Calculated properties

hybrid DFT (HSE06) gives Pr7O8Te2 [No. 166] (remark: 4f levels left out) a calculated energy gap of 0.00 eV.
hybrid DFT (HSE06) gives TlTmHfSe4 [No. 2] (remark: 4f levels left out) a calculated energy gap of 1.61 eV.
r2SCAN+U predicts that Ra3Mo2O9 [No. 166] has a calculated energy gap of 2.46 eV.
hybrid DFT (HSE06) predicts that Ca12Te4O25 [No. 1] has a calculated energy gap of 4.45 eV.
DFT (r2SCAN) gives ZrNi4Sn [F-43m] a calculated energy gap of 0.00 eV.
r2SCANh predicts that Pt35SnS36 [No. 25] has a calculated energy gap of 0.66 eV.
DFT (r2SCAN) gives Ta2VAu2C2 [No. 166] a calculated energy gap of 0.00 eV.
hybrid DFT (HSE06) gives Zn2SeS [No. 33] a calculated energy gap of 2.92 eV.
HSE06+D3 gives YBiO4 [No. 14] a calculated energy gap of 2.59 eV.
hybrid DFT (HSE06) gives LiSb(PO4)2 [No. 12] a calculated energy gap of 4.69 eV.
DFT (r2SCAN) gives Ba2ZnTeF4 [Pmn21] a calculated energy gap of 2.39 eV.
hybrid DFT (HSE06) gives pyrochlore Pb2Ta2O7 [Fd-3m] a calculated energy gap of 2.56 eV.